Calculated properties

Ru$_{12}$Al$_{2}$Ga (I4/m) by DFT-LDA (remark: doubtful: it includes the strain energy of another functional's geometry) -> excess enthalpy over a mechanical mixture of I4/m Ru$_{4}$Ga and I4/m Ru$_{4}$Al -1.231 meV atom⁻¹